DFT results

NiPt$_2$CoFe$_6$ (#99), at 5 GPa
functional: DFT (r2SCAN)
relative change in volume ΔV/V$_0$: -2.312 %